r²SCAN+rVV10 predicts that CaAlC2 (C2/m, No. 12) has a computed band gap of 1.05 eV. DFT-r2SCAN gives wurtzite BeSe (P63mc) a V/N of 17.2 A^3/atom. DFT-r2SCAN gives Nb2O3 (R-3c, No. 167) a magnitude of the spin polarization at the Fermi level of 35 % and a FM stabilisation energy against the most favourable competing order of 18 meV per magnetic atom. r²SCAN+rVV10 predicts that GeSiSe4 (I-4) has a crystal density of 4.38 g/cm^3, an energy above the convex hull of competing phases of -2 meV atom⁻¹ and a crystal binding energy relative to isolated atoms of 3.69 eV atom⁻¹. DFT-PBEsol predicts that Sc2Mn3Ru (P63/mmc) (remark: the magnetic order is undecided) has a magnetization M of 0.14 Bohr magnetons per atom. r²SCAN+U gives BaYNiO4 (P-1, No. 2) (remark: the magnetic order is undecided) a magnetization M of 0.14 Bohr magnetons per atom. r²SCAN+rVV10 gives Ni2Au2Se5 (Pca21) a crystal density of 8.99 g/cm^3, an energy above the convex hull of competing phases of 67 meV atom⁻¹, a crystal binding energy relative to isolated atoms of 3.62 eV atom⁻¹ and a total density of states (TDOS) at EF of 0.18 per eV per atom. DFT-r2SCAN predicts that Ca5Fe6O14 (Cm, No. 8) has a highest magnetic moment on any atom of 3.58 μB, a spontaneous magnetization of 0.00 T and a FM stabilisation energy against the most favourable competing order of -228 meV per magnetic atom.